gallium zinc oxide (amorphous, 5 Ga per 1 Zn), O atom (bonded to 2 Ga and 1 Zn; 3.73 Å from the defect) at an O vacancy holding one H (charge +1; as H on metal; the missing O was bonded to 2 Ga and 2 Zn; nearest metals Ga at 1.9 Å, Zn at 2.0 Å, Zn at 2.3 Å, Ga at 2.4 Å and Ga at 3.2 Å) | HSE06 on r2SCAN geometries (remark: such values missed their lab check; a learned potential made the glass) | oxygen-17 quadrupolar coupling C_Q 6.03 MHz
non-crystalline InGaZnO₄, O atom (bonded to 3 In and 1 Zn at 1.94 to 2.25 Å), defect-free, melt-quenched sample 3 | LAK on r2SCAN geometries (remark: such values missed their lab check; a learned potential made the glass) | oxygen-17 quadrupolar coupling C_Q -1.56 MHz
indium zinc oxide (amorphous, 1 In per 1 Zn), O atom (bonded to 2 In and 1 Zn; 3.18 Å from the defect) at interstitial H (charge -1; as H on metal; nearest metals In at 1.8 Å, Zn at 2.3 Å, Zn at 2.7 Å, Zn at 2.9 Å and Zn at 3.0 Å) | r2SCAN (remark: such values missed their lab check; a learned potential made the glass; usually not the lowest form at this charge; includes a lasting rearrangement of the glass) | oxygen-17 quadrupolar coupling C_Q 3.53 MHz | quadrupolar asymmetry parameter η_Q 0.11
non-crystalline In–Ga–Zn oxide with [In]:[Ga]:[Zn] = 3:1:2, O atom (bonded to 4 In; 2.98 Å from the defect) at interstitial H (charge -1; as a hydroxyl; nearest metals In at 2.3 Å, In at 2.4 Å, In at 2.4 Å, In at 2.8 Å and In at 2.9 Å) | HSE06 on r2SCAN geometries (remark: such values missed their lab check; a learned potential made the glass; it may ionize in a larger cell; metals trap two of the electrons, and in HSE06 such forms are almost never as stable as charge +1) | oxygen-17 quadrupolar coupling C_Q 2.03 MHz
non-crystalline In–Ga–Zn oxide with [In]:[Ga]:[Zn] = 2:1:2, O atom (bonded to 2 In and 2 Ga; 2.99 Å from the defect) at an O vacancy (charge 0; the missing O was bonded to 1 In, 1 Ga and 2 Zn; nearest metals Zn at 1.6 Å, Ga at 1.8 Å, Zn at 1.8 Å, In at 2.9 Å and Zn at 3.4 Å) | LAK on r2SCAN geometries (remark: such values missed their lab check; a learned potential made the glass) | oxygen-17 quadrupolar coupling C_Q -1.14 MHz
indium gallium oxide (amorphous, 1 In per 2 Ga), O atom (bonded to 3 Ga; 2.49 Å from the defect) at an O vacancy holding one H (charge +1; as H on metal; the missing O was bonded to 4 Ga; nearest metals Ga at 1.8 Å, Ga at 2.0 Å, Ga at 2.2 Å, Ga at 2.2 Å and Ga at 3.3 Å) | LAK on r2SCAN geometries (remark: such values missed their lab check; a learned potential made the glass) | oxygen-17 quadrupolar coupling C_Q 5.89 MHz
amorphous In-Zn oxide (In:Zn = 5:1), O atom (bonded to 3 In and 1 Zn; 2.86 Å from the defect) at interstitial H (charge -1; as a hydroxyl; nearest metals In at 2.6 Å, In at 2.7 Å, In at 2.8 Å, In at 2.9 Å and In at 2.9 Å) | HSE06 on r2SCAN geometries (remark: such values missed their lab check; a learned potential made the glass; it may ionize in a larger cell; metals trap two of the electrons, and in HSE06 such forms are almost never as stable as charge +1; includes a lasting rearrangement of the glass) | oxygen-17 quadrupolar coupling C_Q 2.73 MHz
non-crystalline In–Ga–Zn oxide with [In]:[Ga]:[Zn] = 2:1:1, O atom (bonded to 4 In; 2.93 Å from the defect) at interstitial H (charge -1; as a hydroxyl; nearest metals Zn at 2.3 Å, In at 2.6 Å, In at 2.7 Å, In at 3.0 Å and In at 3.0 Å) | HSE06 on r2SCAN geometries (remark: such values missed their lab check; a learned potential made the glass; it may ionize in a larger cell; metals trap two of the electrons, and in HSE06 such forms are almost never as stable as charge +1) | oxygen-17 quadrupolar coupling C_Q -3.22 MHz
non-crystalline In–Ga–Zn oxide with [In]:[Ga]:[Zn] = 2:2:1, O atom (bonded to 1 In, 2 Ga and 1 Zn at 1.93 to 2.35 Å), defect-free, melt-quenched sample 1 | HSE06 on r2SCAN geometries (remark: such values missed their lab check; a learned potential made the glass) | oxygen-17 quadrupolar coupling C_Q 4.71 MHz
amorphous Ga2O3, O atom (bonded to 3 Ga; 3.81 Å from the defect) at an O vacancy (charge +2; the missing O was bonded to 3 Ga; nearest metals Ga at 2.1 Å, Ga at 2.4 Å, Ga at 3.0 Å, Ga at 3.2 Å and Ga at 3.5 Å) | HSE06 on r2SCAN geometries (remark: such values missed their lab check; a learned potential made the glass; the structure isn't a minimum in HSE06; includes a lasting rearrangement of the glass) | oxygen-17 quadrupolar coupling C_Q 6.27 MHz
non-crystalline In–Ga–Zn oxide with [In]:[Ga]:[Zn] = 5:1:6, O atom (bonded to 3 In and 1 Zn; 2.94 Å from the defect) at interstitial H (charge -1; as a hydroxyl; nearest metals Zn at 2.4 Å, Zn at 2.5 Å, In at 2.7 Å, Zn at 2.9 Å and Zn at 3.3 Å) | LAK on r2SCAN geometries (remark: such values missed their lab check; a learned potential made the glass; it may ionize in a larger cell; metals trap two of the electrons, and in HSE06 such forms are almost never as stable as charge +1) | oxygen-17 quadrupolar coupling C_Q -2.17 MHz
amorphous In-Zn oxide (In:Zn = 1:3), O atom (of a hydroxyl; neighbours Zn at 1.96 Å (which has 4 O), Zn at 2.06 Å (4 O), In at 2.27 Å (6 O); H at 1.007 Å; 1.01 Å from the defect) at interstitial H (charge -1; as a hydroxyl; nearest metals In at 2.3 Å, Zn at 2.4 Å, Zn at 2.6 Å, In at 2.7 Å and Zn at 2.7 Å) | HSE06 on r2SCAN geometries (remark: such values missed their lab check; a learned potential made the glass; it may ionize in a larger cell; metals trap two of the electrons, and in HSE06 such forms are almost never as stable as charge +1) | oxygen-17 quadrupolar coupling C_Q -3.65 MHz | quadrupolar asymmetry parameter η_Q 0.40
non-crystalline In–Ga–Zn oxide with [In]:[Ga]:[Zn] = 1:1:2, O atom (bonded to 1 Ga and 2 Zn; 3.88 Å from the defect) at an O vacancy (charge +2; the missing O was bonded to 2 In and 2 Zn; nearest metals Zn at 2.0 Å, In at 2.4 Å, In at 2.4 Å, Zn at 3.0 Å and Ga at 3.4 Å) | HSE06 on r2SCAN geometries (remark: such values missed their lab check; a learned potential made the glass; includes a lasting rearrangement of the glass) | oxygen-17 quadrupolar coupling C_Q 4.91 MHz
non-crystalline In–Ga–Zn oxide with [In]:[Ga]:[Zn] = 1:2:1, O atom (bonded to 2 In and 1 Ga; 3.45 Å from the defect) at an O vacancy holding one H (charge +1; as H on metal; the missing O was bonded to 1 In and 2 Ga; nearest metals Ga at 1.8 Å, In at 1.9 Å, Ga at 2.2 Å, Ga at 3.6 Å and Ga at 3.7 Å) | HSE06 on r2SCAN geometries (remark: such values missed their lab check; a learned potential made the glass; includes a lasting rearrangement of the glass) | oxygen-17 quadrupolar coupling C_Q 5.26 MHz
amorphous In-Ga-Zn oxide (In:Ga:Zn = 2:1:3), O atom (bonded to 2 Ga and 1 Zn at 1.82 to 1.98 Å), defect-free, quenched sample 2 | HSE06 on r2SCAN geometries (remark: such values missed their lab check; a learned potential made the glass) | oxygen-17 quadrupolar coupling C_Q 4.59 MHz
amorphous In-Ga-Zn oxide (In:Ga:Zn = 1:3:2), O atom (bonded to 1 In, 1 Ga and 2 Zn; 3.19 Å from the defect) at interstitial H (charge +1; as a hydroxyl; nearest metals Zn at 2.4 Å, In at 2.5 Å, In at 2.8 Å, Ga at 2.9 Å and Zn at 2.9 Å) | HSE06 on r2SCAN geometries (remark: such values missed their lab check; a learned potential made the glass; the sign means little, as η is near 1) | oxygen-17 quadrupolar coupling C_Q -2.07 MHz
amorphous In-Ga-Zn oxide (In:Ga:Zn = 3:1:1), O atom (neighbours In at 2.10 Å (which has 5 O), In at 2.16 Å (4 O), In at 2.26 Å (6 O), In at 2.45 Å (6 O); 2.27 Å from the defect) at an O vacancy (charge +2; the missing O was bonded to 3 In; nearest metals In at 2.1 Å, In at 2.2 Å, In at 2.3 Å, In at 3.2 Å and In at 3.3 Å) | HSE06 on r2SCAN geometries (remark: such values missed their lab check; a learned potential made the glass) | oxygen-17 quadrupolar coupling C_Q 2.95 MHz | quadrupolar asymmetry parameter η_Q 0.40
indium gallium oxide (amorphous, 3 In per 1 Ga), O atom (bonded to 4 In; 2.71 Å from the defect) at an O vacancy (charge +2; the missing O was bonded to 4 In and 1 Ga; nearest metals Ga at 2.2 Å, In at 2.2 Å, In at 2.4 Å, In at 2.5 Å and In at 2.6 Å) | LAK on r2SCAN geometries (remark: such values missed their lab check; a learned potential made the glass; includes a lasting rearrangement of the glass) | oxygen-17 quadrupolar coupling C_Q 2.90 MHz
amorphous In-Ga oxide (In:Ga = 1:5), O atom (bonded to 3 Ga at 1.86 to 1.93 Å) (the higher in coupling of 2 such), defect-free, quenched sample 1 | r2SCAN with semicore states (remark: such values missed their lab check; a learned potential made the glass) | oxygen-17 quadrupolar coupling C_Q 6.13 MHz
amorphous In-Ga-Zn oxide (In:Ga:Zn = 2:3:1), O atom (bonded to 2 Ga and 2 Zn; 2.54 Å from the defect) at an O vacancy holding two H (charge 0; as two H on metals; the missing O was bonded to 1 In and 2 Ga; nearest metals Ga at 1.8 Å, In at 2.1 Å, Ga at 2.5 Å, Zn at 3.3 Å and Ga at 3.4 Å) | HSE06 on r2SCAN geometries (remark: such values missed their lab check; a learned potential made the glass) | oxygen-17 quadrupolar coupling C_Q -2.00 MHz
gallium zinc oxide (amorphous, 1 Ga per 1 Zn), O atom (bonded to 1 Ga and 3 Zn at 1.83 to 2.40 Å), defect-free, melt-quenched sample 1 | r2SCAN (remark: such values missed their lab check; a learned potential made the glass) | oxygen-17 quadrupolar coupling C_Q 3.78 MHz | quadrupolar asymmetry parameter η_Q 0.81
amorphous In-Ga-Zn oxide (In:Ga:Zn = 1:1:4), O atom (bonded to 1 In and 3 Zn at 1.95 to 2.12 Å), defect-free, quenched sample 3 | HSE06 on r2SCAN geometries (remark: such values missed their lab check; a learned potential made the glass) | oxygen-17 quadrupolar coupling C_Q 1.57 MHz
non-crystalline In–Ga–Zn oxide with [In]:[Ga]:[Zn] = 10:1:1, O atom (neighbours In at 2.11 Å (which has 5 O), In at 2.23 Å (4 O), In at 2.25 Å (5 O), In at 2.34 Å (5 O); 2.09 Å from the defect) at an O vacancy (charge +2; the missing O was bonded to 4 In; nearest metals In at 2.1 Å, In at 2.3 Å, In at 2.7 Å, In at 2.9 Å and In at 3.2 Å) | r2SCAN (remark: such values missed their lab check; a learned potential made the glass) | oxygen-17 quadrupolar coupling C_Q -2.53 MHz | quadrupolar asymmetry parameter η_Q 0.58
gallium zinc oxide (amorphous, 1 Ga per 5 Zn), O atom (bonded to 1 Ga and 3 Zn; 3.89 Å from the defect) at interstitial H (charge -1; as a hydroxyl; nearest metals Zn at 2.2 Å, Ga at 2.3 Å, Zn at 2.5 Å, Zn at 2.6 Å and Zn at 2.7 Å) | LAK on r2SCAN geometries (remark: such values missed their lab check; a learned potential made the glass; metals trap two of the electrons, and in HSE06 such forms are almost never as stable as charge +1; includes a lasting rearrangement of the glass) | oxygen-17 quadrupolar coupling C_Q 3.63 MHz